Simulation summary

At the r2SCAN meta-GGA level, Sc3HfN4 (Cmmm) shows a width of the transparency window above the lowest plasmon of 0.86 eV, a width of the energy window where the principal components of Re ε differ in sign of 0.00 eV, a chroma in the L*a*b* color space of 32, a lightness L* of 34, an a* (CIE 1976 L*a*b*) of -1 and a b* of -32.